First-principles data

At the r²SCAN level, Ir9Mn2Zn [P4/mmm, no. 123] shows a mean Bader basin volume (Mn) of 8.9 Å³, a mean Bader basin volume (Ir) of 15.6 Å³ and a mean Bader basin volume (Zn) of 9.3 Å³.
According to r²SCAN+rVV10, BiMoTi [Cmcm, no. 63] has a mean Bader basin volume (Ti) of 11.3 Å³, a mean Bader basin volume (Mo) of 19.2 Å³ and a mean Bader basin volume (Bi) of 32.9 Å³.
At the r²SCAN level, Ga4Yb [C2/m, no. 12] shows a mean Bader basin volume (Yb) of 17.9 Å³ and a mean Bader basin volume (Ga) of 19.7 Å³.
According to r²SCAN+rVV10, AlSbSe3 [Cmc21, no. 36] has a mean Bader basin volume (Al) of 6.6 Å³, a mean Bader basin volume (Sb) of 23.7 Å³ and a mean Bader basin volume (Se) of 35.9 Å³.